Computed values

r2SCAN+rVV10 run on cubic Ba2O6PaY in #225 finished: frequency of the lowest Γ-point optical mode = -155 cm^-1, ω_max(Γ) with LO–TO splitting = 793 cm^-1
r²SCAN run on D022-TiGa3 in I4/mmm finished: electron-phonon resistivity at 300 K = 11.9 uOhm cm